| crystal | symmetry | case | theory | remark | result |
|---|---|---|---|---|---|
| BiSbTe3 | P2/m | platinum interstitial defect, an ordered alloy, with the pure elements as reservoirs | rev-vdW-DF2 with HSE06 band edges | an unsure finite-size correction; a lower state may be missing; not checked against measurements | formation energy with Fermi level in mid gap 0.65 eV; most stable charge with Fermi level in mid gap 0.00 e |
| rhombohedral lanthanum aluminate | R-3c | substitutional ruthenium on the lanthanum site, with the pure elements as reservoirs | rev-vdW-DF2 with HSE06 band edges | not checked against measurements | formation energy with Fermi level in mid gap 10.14 eV; most stable charge with Fermi level in mid gap -1 e |
| cubic zinc sulfide | - | substitutional hydrogen on the sulfur site, with the pure elements as reservoirs | rev-vdW-DF2 with HSE06 band edges | not checked against measurements | formation energy with Fermi level in mid gap 3.16 eV; most stable charge with Fermi level in mid gap 1 e |
| HfSiO4 (hafnium silicate) | I41/amd | silver interstitial defect, with the pure elements as reservoirs | HSE06 | a lower state may be missing; not checked against measurements | formation energy with Fermi level in mid gap 5.69 eV; most stable charge with Fermi level in mid gap 1 e; formation energy with Fermi level at valence band top (charge +3) 0.63 eV; formation energy with Fermi level at valence band top (charge +2) 0.81 eV; formation energy with Fermi level at valence band top (charge +1) 2.07 eV; formation energy with Fermi level at valence band top (charge -1) 12.96 eV |
| ordered In0.75Al0.25As | P-43m | substitutional lead on the indium site, an ordered alloy, with the pure elements as reservoirs | rev-vdW-DF2 with HSE06 band edges | not checked against measurements | formation energy with Fermi level in mid gap 0.93 eV; most stable charge with Fermi level in mid gap 1 e |
| Ga7AlAs8 | F-43m | Be on Al's site, an ordered alloy, with the pure elements as reservoirs | rev-vdW-DF2 with HSE06 band edges | not checked against measurements | formation energy with Fermi level in mid gap 0.37 eV; most stable charge with Fermi level in mid gap -1 e |
| ordered ZnSe0.25S0.75 | P-43m | nickel interstitial defect, an ordered alloy, with the pure elements as reservoirs | rev-vdW-DF2 with HSE06 band edges | a lower state may be missing; not checked against measurements | formation energy with Fermi level in mid gap 1.94 eV; most stable charge with Fermi level in mid gap 0.00 e |
| ferroelectric lithium tantalate | - | platinum interstitial defect, with the pure elements as reservoirs | HSE06 | a lower state may be missing; the guest may have taken a host atom's site; a hybrid suits this metal reservoir poorly; not checked against measurements | formation energy with Fermi level in mid gap 2.50 eV; most stable charge with Fermi level in mid gap 4 e; formation energy with Fermi level at valence band top (charge +5) -8.85 eV; formation energy with Fermi level at valence band top (charge +4) -8.35 eV; formation energy with Fermi level at valence band top (charge +2) -1.99 eV |
| GaAl3P4 | P-43m | Hf on Al's site, an ordered alloy, with the pure elements as reservoirs | rev-vdW-DF2 with HSE06 band edges | not checked against measurements | formation energy with Fermi level in mid gap 0.98 eV; most stable charge with Fermi level in mid gap 1 e |
| rock-salt lead selenide | - | substitutional silver on the lead site, with the pure elements as reservoirs | rev-vdW-DF2 with HSE06 band edges | not checked against measurements | formation energy with Fermi level in mid gap 1.08 eV; most stable charge with Fermi level in mid gap -1 e |
| ordered Mg0.5Zn0.5Se | P-4m2 | substitutional copper on the magnesium site, an ordered alloy, with the pure elements as reservoirs | r²SCAN+rVV10 with HSE06 band edges | not checked against measurements | formation energy with Fermi level in mid gap 2.95 eV; most stable charge with Fermi level in mid gap -1 e |
| alpha-germanium selenide | Pnma | substitutional strontium on the germanium site, with the pure elements as reservoirs | HSE06 | not checked against measurements | formation energy with Fermi level in mid gap -3.54 eV; most stable charge with Fermi level in mid gap 0.00 e; formation energy with Fermi level at valence band top (charge 0) -3.54 eV |
| zinc-blende aluminum phosphide | F-43m | substitutional cadmium on the aluminum site, with the pure elements as reservoirs | r²SCAN with HSE06 band edges | not checked against measurements | formation energy with Fermi level in mid gap 1.87 eV; most stable charge with Fermi level in mid gap -1 e |
| luzonite Ga3AlAs4 | P-43m | S on As's site, an ordered alloy, with the pure elements as reservoirs | HSE06 | not checked against measurements | formation energy with Fermi level in mid gap -0.24 eV; most stable charge with Fermi level in mid gap 1 e; formation energy with Fermi level at valence band top (charge +1) -1.08 eV |
| cubic lanthanum oxide | Ia-3 | substitutional antimony on the lanthanum site, on the 8a site with 6 O neighbours at a mean 2.45 Å, with the pure elements as reservoirs | rev-vdW-DF2 with HSE06 band edges | not checked against measurements | formation energy with Fermi level in mid gap 6.07 eV; most stable charge with Fermi level in mid gap 2 e |
| 1T-hafnium disulfide | - | substitutional erbium on the hafnium site, with the pure elements as reservoirs | rev-vdW-DF2 with HSE06 band edges | the guest's 4f shell is frozen; not checked against measurements | formation energy with Fermi level in mid gap -0.07 eV; most stable charge with Fermi level in mid gap -1 e |
| ordered Ga0.75Al0.25P | P-43m | chlorine interstitial defect, an ordered alloy, with the pure elements as reservoirs | r²SCAN with HSE06 band edges | a lower state may be missing; not checked against measurements | formation energy with Fermi level in mid gap 2.52 eV; most stable charge with Fermi level in mid gap 1 e |